Calculated properties

optB88-vdW gives I_{S} (next to 3 Mo) in hexagonal TaMoS₄ in P6̄m2 (1 in 16) a substitution energy E_sub of 1.50 eV.
HSE06 hybrid DFT gives Sc_{Y} in rock-salt yttrium nitride (1 in 16) (remark: doubtful: it includes the strain energy of another functional's geometry) a substitution energy E_sub of -0.02 eV.
DFT-LDA predicts that As_{Sb} in orthorhombic ordered InP₀.₇₅Sb₀.₂₅ in Amm2 (1 in 4) (remark: doubtful: it includes the strain energy of another functional's geometry) has a substitution energy E_sub of -0.44 eV.
HSE06 hybrid DFT gives Cu_{Zn} in cubic CaMgYZn in F4̄3m (1 in 8) a substitution energy E_sub of 0.60 eV.
HSE06 hybrid DFT gives Zn_{Ga} in chalcopyrite copper gallium sulfide (1 in 8) (remark: doubtful: it includes the strain energy of another functional's geometry) a substitution energy E_sub of 1.01 eV.
r2SCAN meta-GGA gives P_{As} (6-fold site) in monoclinic BaAs₂O₆ in C2/c (1 in 8) a substitution energy E_sub of -2.30 eV.
GGA-PBEsol predicts that Au_{Pt} (site 1 of 3) in monoclinic Pt₃Si (1 in 24) has a substitution energy E_sub of 0.87 eV.
HSE06 hybrid DFT predicts that Bi substituting for Ge in ThFe2Ge2 in I4/mmm (1 in 10) has a substitution energy E_sub of 1.87 eV.
DFT-LDA predicts that Bi_{Te} in orthorhombic Cu₂ZnSiS₂Te₂ in Fmm2 (1 in 8) (remark: doubtful: it includes the strain energy of another functional's geometry) has a substitution energy E_sub of 1.11 eV.
MACE-MPA-0 (machine-learned potential) predicts that Ca_{In} in cubic Ti₃InN in Pm3̄m (1 in 8) has a substitution energy E_sub of 2.85 eV.
r2SCAN meta-GGA predicts that I_{S} in cubic PdBiS in P2₁3 (1 in 8) has a substitution energy E_sub of 0.80 eV.
r2SCAN+rVV10 gives O_{F} (2-fold site) in monoclinic YCoF₅ in C2/c (1 in 20) (remark: doubtful: it includes the strain energy of another functional's geometry) a substitution energy E_sub of 2.36 eV.
DFT-LDA gives Ag substituting for Sn in 2H-SnS2 in P-3m1 (1 in 9) (remark: doubtful: it includes the strain energy of another functional's geometry) a substitution energy E_sub of 2.52 eV.
r2SCAN meta-GGA predicts that Ga_{Ge} in trigonal Y₃NiAl₃Ge₂ in P31m (1 in 6) has a substitution energy E_sub of 0.28 eV.
PET-OMAD-S (machine-learned potential) gives Si_{Al} in cubic ZrCu₄Al in F4̄3m (1 in 4) a substitution energy E_sub of 0.79 eV.
HSE06 hybrid DFT predicts that Sb_{Bi} (site 1 of 3) in pavonite (AgBi₃S₅) (1 in 18) (remark: doubtful: it includes the strain energy of another functional's geometry) has a substitution energy E_sub of 0.36 eV.
r2SCAN+SOC gives In substituting for Au (5-fold site) in La2Au3AgSi4 in P-4m2 (1 in 12) (remark: doubtful: it includes the strain energy of another functional's geometry) a substitution energy E_sub of 1.53 eV.
PET-OMat-S (machine-learned potential) gives Fe_{Co} in orthorhombic CoPt₆In in Pmmm (1 in 4) a substitution energy E_sub of -0.71 eV.
HSE06 hybrid DFT predicts that Ga_{Al} (site 1 of 2) in D022 vanadium trialuminide in I4/mmm (1 in 27) has a substitution energy E_sub of 0.12 eV.
rVV10 gives Ti_{Zr} in orthorhombic ZrSnSe₄ in Pmn2₁ (1 in 4) a substitution energy E_sub of 0.75 eV.
DFT-LDA predicts that Pd_{S} in rhombohedral GaS (gallium(II) sulfide) in R3̄m (1 in 14) (remark: doubtful: it includes the strain energy of another functional's geometry) has a substitution energy E_sub of 2.08 eV.
PET-OMAD-S (machine-learned potential) gives Hf substituting for Ti (site 1 of 3) in Ti5Ta3C4 in R3m (1 in 20) a substitution energy E_sub of 0.22 eV.
HSE06 hybrid DFT gives Pd substituting for Ta in M-YTaO4 in C2/c (1 in 4) a substitution energy E_sub of 12.10 eV.
DFT-LDA gives In_{Al} in orthorhombic LuAlO₃ (LuAP) in Imma (1 in 8) (remark: doubtful: it includes the strain energy of another functional's geometry) a substitution energy E_sub of 5.70 eV.
HSE06 hybrid DFT predicts that Bi_{Ti} in orthorhombic calcium titanate in Pnma (1 in 8) (remark: doubtful: it includes the strain energy of another functional's geometry) has a substitution energy E_sub of 9.02 eV.
PET-MAD-S 1.6 (machine-learned potential) gives Sn_{Sb} (site 5 of 7) in triclinic In₂Ga₅Sb₇ in P1 (1 in 14) a substitution energy E_sub of 0.74 eV.
AM05 gives Hf substituting for Pt in Pt2Si in I4/mmm (1 in 16) (remark: doubtful: it includes the strain energy of another functional's geometry) a substitution energy E_sub of 0.85 eV.
HSE06 hybrid DFT predicts that Sb_{Si} in trigonal Ti₆Ge₂Si in P31m (1 in 6) has a substitution energy E_sub of 1.41 eV.
GGA-PBEsol predicts that Se substituting for I in RbKBrI in P4/mmm (1 in 8) has a substitution energy E_sub of 2.65 eV.
N12 gives In_{Sn} in orthorhombic ZnSnAsSb in I2₁2₁2₁ (1 in 8) a substitution energy E_sub of 0.19 eV.
SevenNet-0+D3(BJ) (machine-learned potential) predicts that F_{O} (site 3 of 5) in weberite-type Gd₃TaO₇ in C222₁ (1 in 28) has a substitution energy E_sub of -0.11 eV.
PET-OMat-S (machine-learned potential) gives Ag_{Au} (next to 1 Au, 4 Bi, 4 Cu and 1 Sn) in tetragonal Au₂Cu₂SnBi in I4mm (1 in 10) a substitution energy E_sub of 0.38 eV.